DFT results

Calculations on Sb_2 on Ru(0001) with every fcc hollow filled by H (no chemical reaction with the support) with RPBE (remark: the same calculation in r2SCAN+rVV10 missed its lab check) yield an energy change on going from the flat-lying to the heaped or upright form of 1.96 eV.

With r2SCAN+rVV10, we obtain for Nb_4 cluster on β-Si3N4(10-10) with 4.5 NH2 and 4.5 NH groups per nm² (no chemical reaction with the support) (remark: this method missed its lab check; may include a change of the surface itself; rests on an intact structure that is metastable against reacting with the surface; the flat form isn't level) an energy change on going from the flat-lying to the heaped or upright form of -0.40 eV.

With r2SCAN+rVV10, we obtain for a 4-atom In cluster on bare TiC(100) (unreacted with the surface) (remark: this method missed its lab check) an energy change on going from the flat-lying to the heaped or upright form of 0.88 eV.

With r2SCAN+rVV10, we obtain for 5-atom Co cluster on α-cristobalite SiO2(101) with 4.9 Cl per 100 Å² (no chemical reaction with the support) (remark: this method missed its lab check; rests on an intact structure that is metastable against reacting with the surface; the flat form may be barely stable, or a saddle; the heaped form may be barely stable, or a saddle) an energy change on going from the flat-lying to the heaped or upright form of -0.85 eV.